Simulation summary

| crystal | symmetry | system | functional | remark | result |
|---|---|---|---|---|---|
| gaseous GaCl(NMe3) | - | name: chloro(trimethylamine)gallium | PBE0-D3(BJ)//ωB97X-D3(BJ) | not checked against measurements; more diffuse functions might bind the anion more; the ion is at best metastable | vertical electron detachment energy of the anion 0.12 eV |
| one Cl atom replacing one O atom in amorphous In-Ga-Zn oxide (In:Ga:Zn atomic ratio 5:1:3) | - | at an O site originally bonded to Zn at 1.99 Å, In at 2.05 Å, In at 2.09 Å | HSE06 (relaxed in HSE06) | a learned potential made the glass; not checked against measurements; one site in one model | O vacancy filling energy relative to ½Cl₂ (q = 0 empty, q = +1 filled, EF at the CBM, negative if exothermic) -1.73 eV; O vacancy filling energy relative to ½Cl₂ (q = +2 empty, q = +1 filled, EF at the CBM, negative if exothermic) -1.81 eV |
| Ti(NH₃)I₄(ads) → Ti(NH₂)I₄(ads) + H(ads) on TiN(100) with mixed N/Ti termination | - | - | r2SCAN+rVV10//rev-vdW-DF2 | the same calculation in rev-vdW-DF2 missed its lab check | transition-state energy relative to the adsorbed reactant 1.76 eV |
| reaction Ir(Me-amd)* → Ir(CH3NC(CH2)NCH3)* + H* on Si-terminated IrSi(011) (axes b < a < c) | - | Me-amd: N,N'-dimethylacetamidinate | rev-vdW-DF2 | this method missed its lab check | transition-state energy relative to the adsorbed reactant 1.26 eV |
| AlCl₂F(ads) → AlCl₂(ads) + F(ads) on NiAl(110) with mixed Al/Ni termination | - | - | rev-vdW-DF2 | this method puts whole depositions too far uphill | ΔE_rxn (species adsorbed separately) 0.64 eV |
| rock salt TiC | - | r2SCAN structure | HSE06 + Boltzmann transport with a constant relaxation time | the same calculation in r2SCAN missed its lab check on Hall coefficients for a constant mean free path; the mean Hall coefficient's sign depends on the scattering that is assumed | ordinary Hall coefficient for ωcτ ≪ 1 at 295 K (RH < 0 for electrons) -1.56 ×10⁻¹⁰ m³/C |
| monoclinic HfO₂ | P2₁/c, monoclinic | hafnium vacancy defect complexed with hafnium-site silicon, charge -3, spin 1/2, about C1 symmetry, nucleus: Si with 4 O at 1.58 to 1.72 Å and 1 Hf at 2.84 Å, part of the defect, 3.41 Å from the atom with the most spin | PBEsol on HSE06 geometries | - | atomic spin population (Voronoi partitioning) 0.000 electrons |
| reaction Nb(N(CH3)2)5(g) + 15/2 SiH2I2(g) → NbSi2(s) + 2 SiI4(g) + 7/2 SiI2(g) + 5 HCN(g) + 10 H2(g) + 5 CH4(g) | - | - | CCSD(T) with measured sublimation enthalpies and rev-vdW-DF2's formation energy of the solid | - | reaction enthalpy ΔH at T = 298 K 7.11 eV |
| an isolated pair of neutral O and Ru atoms | - | lowest electronic state found | scalar-relativistic r2SCAN | - | HOMO energy at 0.45 Å -4.09 eV; HOMO energy at 0.5 Å -4.01 eV; HOMO energy at 0.6 Å -3.25 eV; HOMO energy at 0.7 Å -3.77 eV; HOMO energy at 0.8 Å -3.78 eV; HOMO energy at 0.9 Å -3.90 eV |
| coherent epitaxial Ir layer on clean ZrN(100) | - | - | RPBE | the same calculation in r2SCAN+rVV10 missed its lab check on wetting | formation energy per atom of monolayer 1 relative to the unstrained bulk metal (negative = wetting) 1.48 eV; change in surface energy on adding the first monolayer, relative to the bulk metal 2.26 J/m^2; adsorption energy per atom of the first monolayer, free-atom reference (positive = exothermic) 5.05 eV |
| shorted FeCAP made of (001)-oriented Pca21 Hf₀.₅Zr₀.₅O₂ and Mo(110) electrodes | - | 8 cation planes thick, ordered alloy, bcc Mo strained to fit the film, abrupt single-domain model, polarization counted from cubic fluorite, with La in place of all the outermost cations and 1/2 O removed for each outermost cation at its top interface, polarized away from the top interface, planes counted from the interface that the polarization points away from | r2SCAN+rVV10 | not checked against measurements | layer-averaged cation Bader charge (cation layer 1) 1.98 e; layer-averaged cation Bader charge (cation layer 2) 2.65 e; layer-averaged cation Bader charge (cation layer 3) 2.67 e; layer-averaged cation Bader charge (cation layer 4) 2.67 e; layer-averaged cation Bader charge (cation layer 5) 2.67 e; layer-averaged cation Bader charge (cation layer 6) 2.67 e |
| clean Mo(110) | - | reaction Mo(NtBu)2(NMe2)2 → Mo(NtBu)2(NMe2)* + NMe2* (Mo(NtBu)2(NMe2)2 = bis(tert-butylimido)bis(dimethylamido)molybdenum) at a full inhibitor layer of butylphosphonic acid (bound by BuPO3H2 → PC4H10O3* + ½ H2; 5.9 per nm²), 1.54 nm² cell, gas at 10 Pa | transition-state theory on r2SCAN+rVV10 | not checked against measurements; a structure isn't fully relaxed; a surface atom is drawn up, over an unknown barrier; an inhibitor lifts off the surface, over an unknown barrier; from a constrained structure, not a true saddle; includes a rearrangement of the surface; its electronic state is in doubt; the inhibitors move aside, over an unknown barrier; with estimated vibrations | Ea(from adsorbed state, 250 °C) in the Arrhenius rate law 4.84 eV; log10 of the forward prefactor in s⁻¹ at 250 °C, with the adsorbed state as the initial state 8.5; log10 of the rate constant from the adsorbed state in s⁻¹ at 250 °C -38.2; decadic logarithm of the reaction probability per incident molecule at 250 °C -53.0 |